Crystal, Method, Remark, Distance to the nearest Rh atom (at the step's foot) [Å], Bader charge (at the step's foot) [e], Magnitude of its Hirshfeld spin moment (at the step's foot) [μB]
single Ta adatom at a square-microfacet (A-type) step on the Rh(111) surface, DFT (PBEsol), "the adatom is metastable, as it's lower once it enters or rearranges the surface", 2.42, 1.18, 0.00